DFT results

[r²SCAN] an extra Mo atom in amorphous Y2O3, charge +2, mean over cells' lowest sites (remark: this method missed its lab check; a learned potential made the glass; an electronic state is unsure): distance from Mo to its nearest atom = 2.00 Å
[r²SCAN] an extra Mo atom in amorphous La2Si2O7, charge +1, mean over cells' lowest sites (remark: this method missed its lab check; a learned potential made the glass): distance from Mo to its nearest atom = 2.06 Å
[r²SCAN] an extra Mo atom in amorphous ZrSiO4, charge +5, mean over cells' lowest sites (remark: this method missed its lab check; a learned potential made the glass): distance from Mo to its nearest atom = 1.77 Å
[r²SCAN] SiC [P63mc, no. 186], substitutional Mo on the Si site at a pure-edge threading dislocation (b = a), 4H crystal, dislocation running along [0001], b = 1/3⟨11-20⟩, plane of glide (1-100), energetically preferred core of those found, line coverage of one defect per 10.1 Å: distance from Mo to its nearest atom (at the core, charge 0) = 1.87 Å, Löwdin charge of Mo (at the core, charge 0) = 0.93 e, Hirshfeld moment of Mo (at the core, charge 0) = 1.08 μB, distance of its best site from the core's centre (charge 0) = 0.8 Å, excess Voronoi volume of its best site in the clean core (charge 0) = 36.3 %